| Formula | Space group | Method | Reflectance (450 nm) [%] | Reflectance (550 nm) [%] | Reflectance (633 nm) [%] | Reflectance (650 nm) [%] |
|---|---|---|---|---|---|---|
| Cu2Au5Si | Cmcm, No. 63 | DFT-r2SCAN | 56 | 65 | 72 | 73 |
| RhPd3 | I4/mmm | DFT-r2SCAN | 70 | 74 | 74 | 74 |
| Na3BaYb2BiSb2 | Amm2, No. 38 | r2SCAN+rVV10 | 45 | 39 | 36 | 35 |
| Y3Mg3RhIrCu | P-6, No. 174 | DFT-r2SCAN | 58 | 60 | 58 | 59 |
| Th6Mn23-type Y6Fe23 | - | DFT-r2SCAN | 51 | 50 | 53 | 53 |
| TiTaFe2 | P4/mmm, No. 123 | DFT-r2SCAN | 52 | 52 | 56 | 56 |
| Sc4CuGaAl2 | R-3m, No. 166 | DFT-r2SCAN | 48 | 54 | 56 | 56 |
| NbRh2 | Pnma | DFT-r2SCAN | 60 | 59 | 59 | 59 |
| ZrTa2P | Cmcm | DFT-r2SCAN | 49 | 50 | 54 | 54 |
| Sr2Ag4Zn5 | Fmmm | DFT-r2SCAN | 62 | 66 | 66 | 67 |
| YSc2Al3 | P4/mmm, No. 123 | DFT-r2SCAN | 54 | 61 | 60 | 61 |
| Ca6Pd5Cu | Immm | DFT-r2SCAN | 51 | 68 | 76 | 77 |
| Y2Zn2Ga3 | Cmcm, No. 63 | DFT-r2SCAN | 57 | 57 | 54 | 53 |
| ScZn2Al | P4/mmm, No. 123 | DFT-r2SCAN | 49 | 54 | 53 | 53 |
| ScTi2Ru3 | P4/mmm, No. 123 | DFT-r2SCAN | 59 | 54 | 59 | 59 |
| Ca2CuGeSi2 | Fmmm | DFT-r2SCAN | 47 | 43 | 41 | 40 |